P (P2/m)
functional: r²SCAN+D3(BJ)
lowest zone-centre optic mode frequency (negative when imaginary): 159.6 cm^-1